First-principles data

Compound  Symmetry  System  Method  Remark  Base-10 logarithm of the equilibrium number of defects per lattice site at 400 °C in the stoichiometric compound  log10 of the equilibrium defect concentration per lattice site at 400 °C with 0.2 at.% excess Al  log10 of the equilibrium defect concentration per lattice site at 400 °C with 0.2 at.% excess Ta
Al<sub>3</sub>Ta  I4/mmm, no. 139  Ta_Al–Al_i defect pair, energetically most favorable configuration among those sampled, TiAl3 prototype, Strukturbericht D0_22  PBEsol + dilute-defect thermodynamics with r2SCAN vibrations  not checked against measurements  -36.2  -42.7  -31.3